Calculated properties

- Sb3InO4Se2 (space group Amm2), at 8 GPa: revPBE electronic density of states near the Fermi level (within about 0.2 eV) 0.070 states/eV per atom
- BiSb (bismuth antimonide) (space group P63/mmc, No. 194): PBE+D3(BJ) G_VRH 18.89 GPa, E_VRH 50.66 GPa, ΔE relative to R3m 94.47 meV atom⁻¹
- Cd3F2Br4 (space group I4/mmm, No. 139): LDA formation enthalpy -1.32 eV/atom
- Ga2Te3 (digallium tritelluride), two-dimensional crystal, in the unit cell of In2Te3: optB88-vdW electronic density of states near the Fermi level (within about 0.2 eV) 0.722 states/eV per atom
- Er3Co11C4 (space group P6/mmm, No. 191): PBE unit-cell edge length a 4.991 Å, unit cell dimension c 9.501 Å
- Co3Pd5Ni2 (space group P3m1, No. 156), ε_[11-20] = +1.5%, uniaxial: PBE electronic density of states near the Fermi level (within about 0.2 eV) 1.363 states/eV per atom, degree of spin polarisation around E_F -68.05 %, maximum local spin moment 2.018 μ_B, strain energy 1.656 meV atom⁻¹, uniaxial stress (tension positive) 2.535 GPa
- Ca2PbSnO6 (space group I4/m, No. 87), under 6 GPa: r2SCAN V/N 12.8 Å^3/atom
- ordered W0.5Mo0.5STe (space group P-6m2, No. 187): rVV10 V/N 22.2 Å^3/atom